Q: What does HSE06 on r²SCAN+rVV10 geometries give for an unsupported 4-cation-layer (001) slab cleaved from ferroelectric o-ZrO₂ (Pca21) (polar along c, unpassivated, lateral cell optimized, areas and face polarities as cut) (remark: not checked against measurements; the film left that phase as it relaxed, and what it became depends on the search; the k-mesh can miss a band edge)?
A: The ionisation energy (polarization's positive face) is 9.13 eV, the ionisation energy (polarization's negative face) is 9.13 eV, the electron affinity (polarization's positive face) is 3.28 eV, the electron affinity (polarization's negative face) is 3.28 eV and the calculated band gap (counting any surface states) is 5.8 eV.

Q: What does one-shot HSE06 on r²SCAN+rVV10 orbitals and geometries give for a vacuum-separated Hf₀.₅Zr₀.₅O₂ (-101) slab containing 8 cation layers and constructed from the monoclinic structure (space group P21/c) (Hf planes alternating with Zr planes, HF coverage: 3 per 35 Å² cell on each face) (remark: this method missed its lab check; sensitive to the arrangement of H; the k-mesh can miss a band edge)?
A: The ionisation energy (from the bulk band edge, mean of both faces) is 8.79 eV.

Q: What does HSE06 on r²SCAN+rVV10 geometries give for a free-standing (011) film of 7 cation layers cut from monoclinic (P21/c) HfO2 (bare) (remark: not checked against measurements; the k-mesh can miss a band edge)?
A: The ionisation energy (face with the higher vacuum level) is 7.19 eV, the ionisation energy (face with the lower vacuum level) is 6.68 eV, the electron affinity (face with the higher vacuum level) is 2.17 eV, the electron affinity (face with the lower vacuum level) is 1.66 eV and the calculated band gap (counting any surface states) is 5.0 eV.